DFT results

gas-phase dissociative ionization e⁻ + CuH(dmap) → CuH + dmap⁺ (rearranged) + 2 e⁻, dmap: 1-dimethylamino-2-propoxo | r2SCAN-D4//ωB97X-D3(BJ) (remark: not checked against measurements) | E_th (thermochemical, 0 K) 7.93 eV
surface reaction Mo(NH₃)F₃(ads) → Mo(NH₃)F₂(ads) + F(ads) on the Mo/N-terminated (001) plane of β-Mo₂N | RPBE//rev-vdW-DF2 (remark: this method puts whole depositions too far uphill) | energy change of the surface reaction, each species adsorbed on its own -0.17 eV
C (space group Fd-3m), Cu on C's site, net spin 2 μB at charge +1 and 3 μB at charge 0 | DD-r2SCAN (remark: the spin is unsure) | donor level (0/1+) above E_v 0.92 eV | donor level (0/1+) below E_c 4.67 eV
a-InGaZnO (In:Ga:Zn = 1:2:1), In atom (neighbours O at 2.09, 2.09, 2.15, 2.18, 2.24 and 2.34 Å; nearest metal Ga at 2.96 Å; 5.2 Å from the defect) at an O vacancy (charge +1; the missing O was bonded to 1 In and 2 Ga; nearest metals Ga at 1.7 Å, In at 2.7 Å, Ga at 2.9 Å, Ga at 3.0 Å and Zn at 3.1 Å) | HSE06 on r2SCAN geometries (remark: not checked against measurements; a learned potential made the glass; this method's Ga and In couplings were 30 to 70% too small in two measured radicals; the isotropic part lacks core polarization; this form is never the stable one in HSE06) | A_iso(¹¹⁵In) 31.2 MHz | smallest-magnitude eigenvalue of the In-115 hyperfine matrix 30.0 MHz | middle eigenvalue of the In-115 hyperfine matrix (ordered by magnitude) 30.2 MHz | largest-magnitude eigenvalue of the In-115 hyperfine matrix 33.3 MHz
low quartz (SiO₂), B-H pair (B_Si–Hᵢ), total magnetization (μB): 1 for q = -1, 0 for q = -2 | r²SCAN (remark: one charge is never the lowest (negative U); it has rearranged away from the named sites; the pair isn't bound at some charges; one vibration describes it poorly; such barriers missed their lab check, and real ones can be far lower) | classical barrier for electron capture at charge state -1 (configuration-coordinate diagram) 0.14 eV | Marcus barrier height for electron trapping at the defect with charge -1 0.04 eV | E_b (Marcus), hole capture, q = -2 0.44 eV
a-InGaZnO (In:Ga:Zn = 2:1:2), In atom (neighbours O at 2.16, 2.18, 2.18, 2.18 and 2.22 Å; nearest metal Zn at 3.05 Å; 1.96 Å from the defect) with the most spin in its sphere at an O vacancy (charge +1; the missing O was bonded to 2 In and 1 Zn; nearest metals In at 2.0 Å, In at 2.1 Å, Zn at 2.3 Å, Zn at 2.9 Å and Ga at 3.6 Å) | HSE06 on r2SCAN geometries (remark: a learned potential made the glass; it may ionize in a larger cell; this form is never the stable one in HSE06) | N_s↑ − N_s↓ in the atom's PAW sphere 0.071 electrons | on-site p spin magnetisation within the PAW radius 0.045 electrons | d component of the site-projected spin magnetisation (PAW sphere) 0.008 electrons
amorphous silicon oxycarbide with 9% C and no H (modelled as Si42C10O64), reaction Si-C + NH3 → Si-NH2 + H-C of one molecule with one Si-C bond, at one 1.89 Å bond picked as typical, with the attacked Si bonded to 3 O and 1 C, and the leaving C to 4 Si at angles of 107°, 114° and 117° to the bond, with the molecule beside it, before it reacts | r2SCAN+rVV10 (remark: the glass is a bond-switching model; other bonds change too) | q_Bader(attacked Si) 3.14 e | leaving C Bader charge -2.72 e | net Bader charge on the reacting molecule's N -1.39 e | Bader charge of the transferred hydrogen 0.50 e
the 180° domain wall on (100) in polar orthorhombic (Pca21) ZrO2, with the tetragonal pattern kept and the polar layers in register, at -3% biaxial strain across the polar axis | r2SCAN+rVV10 (remark: not checked against measurements) | calculated VBM–CBM gap (of a single domain, on the supercell's k-mesh) 4.29 eV | calculated VBM–CBM gap (with the walls, on the supercell's k-mesh) 4.27 eV | valence-band edge shift with respect to the single domain 0.03 eV | CBM relative to the single-domain CBM 0.02 eV